First-principles data

tetragonal Cs2Li2SeTe [P4mm] was studied in PET-MAD-S 1.6 (machine-learned potential), where its enthalpy of formation equals -1.3 eV/atom.

Within PBEsol, monoclinic GeSi4Sn [Cm] is found to have an enthalpy of formation of 0.1 eV/atom.

Within PET-OMAD-S (machine-learned potential), Cd4Zn2STe5 [P3m1] is found to have an enthalpy of formation of -0.4 eV/atom.

HgPbF6 [R-3] was studied in PBEsol+D3, where its enthalpy of formation equals -1.8 eV/atom.

Within r2SCAN, orthorhombic CaO2S [Aea2] is found to have an enthalpy of formation of -2.0 eV/atom.

tetragonal Cu3IrMg4 [P4/mmm] was studied in LDA, where its enthalpy of formation equals -0.1 eV/atom.

Within r2SCAN+SOC, Mo2BSn [P63/mmc] is found to have an enthalpy of formation of -0.1 eV/atom.

RbBeAs [P-6m2] was studied in PBEsol, where its enthalpy of formation equals -0.3 eV/atom.

tetragonal GePRu2Sr [I4mm] was studied in LDA, where its enthalpy of formation equals -0.8 eV/atom.

CdHg3Te3Se [Cm] was studied in LDA, where its enthalpy of formation equals -0.2 eV/atom.

Within MS1, trigonal As2CaNi2Y [P-3m1] (remark: doubtful: it includes the strain energy of another functional's geometry) is found to have an enthalpy of formation of -1.0 eV/atom.

Pd5Li [Cmmm] was studied in LDA (remark: doubtful: it includes the strain energy of another functional's geometry), where its enthalpy of formation equals -0.1 eV/atom.

Within r2SCAN, hexagonal InS2Y [P63/mmc] is found to have an enthalpy of formation of -1.7 eV/atom.

Within PBEsol, TiMo2S5Se [P3m1] (remark: doubtful: it includes the strain energy of another functional's geometry) is found to have an enthalpy of formation of -1.1 eV/atom.

BaSrSbCl [R3m] was studied in PBEsol, where its enthalpy of formation equals -1.6 eV/atom.

Within MS2, trigonal LiS2Y [P-3m1] is found to have an enthalpy of formation of -2.0 eV/atom.